DFT results

## uncoated rutile-phase GeO$_2$(110), ordered monolayer of C6H6O (R-OH → RO* + H*, R = phenyl, H* on a surface anion), 3.74 molecules/nm², 2 per cell
rev-vdW-DF2 results
remark: this kind of calculation missed its lab check; sensitive to the slab's thickness
monolayer thickness (top atom of the uncoated surface to top atom of the molecules, excluding H): 4.1 Å

## bare Rh(111) surface, ordered monolayer of the phosphonic acid C6H6F9O3P (R-PO(OH)2 → RPO3H* + ½ H2, R = 1H,1H,2H,2H-perfluorohexyl), 2.3 molecules/nm², 1 per cell
rev-vdW-DF2 results
remark: this kind of calculation missed its lab check
monolayer thickness (top atom of the uncoated surface to top atom of the molecules, excluding H): 8.5 Å

## bare Pt(111) surface, ordered monolayer of C6H6O (R-OH → RO* + ½ H2, R = phenyl), 3.75 molecules/nm², 1 per cell
rev-vdW-DF2 results
remark: this kind of calculation missed its lab check
monolayer thickness (top atom of the uncoated surface to top atom of the molecules, excluding H): 4.5 Å

## clean RuAl(110) surface, ordered monolayer of the phosphonic acid C8H19O3P (R-PO(OH)2 → RPO3H* + ½ H2, R = octyl), 3.19 molecules/nm², 2 per cell
rev-vdW-DF2 results
remark: this kind of calculation missed its lab check; r2SCAN+rVV10's magnetism here may be an artefact
monolayer thickness (top atom of the uncoated surface to top atom of the molecules, excluding H): 8.6 Å

## bare Co(0001) surface, ordered monolayer of the alcohol C12H26O (R-OH → RO* + ½ H2, R = dodecyl), 3.81 molecules/nm², 1 per cell
rev-vdW-DF2 results
remark: this kind of calculation missed its lab check
monolayer thickness (top atom of the uncoated surface to top atom of the molecules, excluding H): 12.3 Å

## bare Ni(111) surface, ordered monolayer of the alcohol C8H18O (R-OH → RO* + ½ H2, R = octyl), 5.5 molecules/nm², 2 per cell
rev-vdW-DF2 results
remark: this kind of calculation missed its lab check
monolayer thickness (top atom of the uncoated surface to top atom of the molecules, excluding H): 10.9 Å

## clean RuO$_2$(110) surface, ordered monolayer of the sulfonic acid C6H6O3S (R-SO3H → RSO3* + H*, R = phenyl, H* on a surface anion), 3.4 molecules/nm², 2 per cell
rev-vdW-DF2 results
remark: this kind of calculation missed its lab check; r2SCAN+rVV10's magnetism here may be an artefact; without spin, though the layer may be magnetic
monolayer thickness (top atom of the uncoated surface to top atom of the molecules, excluding H): 5.4 Å

## clean ZrN(100) surface, ordered monolayer of the amine C18H39N (R-NH2 → RNH2*, R = octadecyl), 3.18 molecules/nm², 1 per cell
rev-vdW-DF2 results
remark: this kind of calculation missed its lab check
monolayer thickness (top atom of the uncoated surface to top atom of the molecules, excluding H): 14.8 Å

## clean β-Ga$_2$O$_3$(010), ordered monolayer of the sulfonic acid C18H38O3S (R-SO3H → RSO3* + H*, R = octadecyl, H* on a surface anion), 4.37 molecules/nm², 3 per cell
rev-vdW-DF2 results
remark: this kind of calculation missed its lab check
monolayer thickness (top atom of the uncoated surface to top atom of the molecules, excluding H): 20.9 Å

## β-Si3N4(0001) with 6.0 OH and 6.0 NH per nm², ordered monolayer of the silanetriol C6H3F5O3Si (O-H* + R-Si(OH)3 → O-Si(OH)2R* + H2O, R = pentafluorophenyl), 2 molecules per nm², 1 per cell
rev-vdW-DF2 results
remark: this kind of calculation missed its lab check; the silanes aren't cross-linked
monolayer thickness (top atom of the uncoated surface to top atom of the molecules, excluding H): 4.6 Å

## bare Ir(111) surface, ordered monolayer of the carboxylic acid C13H10O2 (R-COOH → RCOO* + ½ H2, R = biphenyl-4-yl), 4.49 molecules/nm², 2 per cell
rev-vdW-DF2 results
remark: this kind of calculation missed its lab check
monolayer thickness (top atom of the uncoated surface to top atom of the molecules, excluding H): 11.3 Å

## bare Ta(110) surface, ordered monolayer of the phosphonic acid C7H9O3P (R-PO(OH)2 → RPO3H* + ½ H2, R = benzyl), 3.72 molecules/nm², 2 per cell
rev-vdW-DF2 results
remark: this kind of calculation missed its lab check
monolayer thickness (top atom of the uncoated surface to top atom of the molecules, excluding H): 7.3 Å

## Ge(111) with a full monolayer of atomic H in atop positions, ordered monolayer of the alkyne C6H10 (Ge-H* + R-C≡CH → Ge-CH=CHR*, R = butyl), 4.81 molecules/nm², 2 per cell
rev-vdW-DF2 results
remark: this kind of calculation missed its lab check
monolayer thickness (top atom of the uncoated surface to top atom of the molecules, excluding H): 7.0 Å

## clean TiN(100) surface, ordered monolayer of the alcohol C4H10O (R-OH → RO* + ½ H2, R = butyl), 3.74 molecules/nm², 1 per cell
rev-vdW-DF2 results
remark: this kind of calculation missed its lab check
monolayer thickness (top atom of the uncoated surface to top atom of the molecules, excluding H): 4.4 Å

## unpassivated (0001) face of hexagonal La$_2$O$_3$, ordered monolayer of the carboxylic acid C7H6O2 (R-COOH → RCOO* + H*, R = phenyl, H* on a surface anion), 2.99 molecules/nm², 2 per cell
rev-vdW-DF2 results
remark: this kind of calculation missed its lab check; includes a rearrangement of the surface
monolayer thickness (top atom of the uncoated surface to top atom of the molecules, excluding H): 5.0 Å